First-principles data

Q: What does DFT (r2SCAN) give for Zn$_{5}$MgBa$_{6}$ [Cmmm, no. 65]?
A: The interband imaginary permittivity ε″ at 0.5 eV is 40, the interband imaginary permittivity ε″ at 0.75 eV is 30, the interband imaginary permittivity ε″ at 1 eV is 25, the interband imaginary permittivity ε″ at 1.25 eV is 16, the interband imaginary permittivity ε″ at 1.5 eV is 9.8 and the interband imaginary permittivity ε″ at 2 eV is 13.

Task: estimate the DFT (r2SCAN) result for Co$_{2}$ScSiB [I4mm, no. 107].
Answer: interband imaginary permittivity ε″ at 0.5 eV 32, interband imaginary permittivity ε″ at 0.75 eV 28, interband imaginary permittivity ε″ at 1 eV 22, interband imaginary permittivity ε″ at 1.25 eV 23, interband imaginary permittivity ε″ at 1.5 eV 22 and interband imaginary permittivity ε″ at 2 eV 18

Q: What does DFT (r2SCAN) give for In$_{4}$Ni$_{2}$MgCa [Amm2, no. 38]?
A: The interband imaginary permittivity ε″ at 0.5 eV is 53, the interband imaginary permittivity ε″ at 0.75 eV is 43, the interband imaginary permittivity ε″ at 1 eV is 33, the interband imaginary permittivity ε″ at 1.25 eV is 25, the interband imaginary permittivity ε″ at 1.5 eV is 20 and the interband imaginary permittivity ε″ at 2 eV is 20.

Task: estimate the DFT (r2SCAN) result for Ir$_{2}$Si$_{3}$ [P6$_{3}$/mmc, no. 194].
Answer: interband imaginary permittivity ε″ at 0.5 eV 32, interband imaginary permittivity ε″ at 0.75 eV 37, interband imaginary permittivity ε″ at 1 eV 19, interband imaginary permittivity ε″ at 1.25 eV 17, interband imaginary permittivity ε″ at 1.5 eV 15 and interband imaginary permittivity ε″ at 2 eV 11